First-principles data

Fe8Pt in I4/mmm, (100) surface plane, thickness t = 4.3 Å; PBEsol+DMFT; largest lasting moment of a d shell in the paramagnet 2.724 μB; largest instantaneous moment of a d shell 2.878 μB
FeRhNi2 in P4/mmm, neutral Rh vacancy defect (v_Rh), cell size N_atoms = 32; PBEsol+DMFT; largest lasting moment of a d shell in the paramagnet 2.688 μB; largest instantaneous moment of a d shell 2.881 μB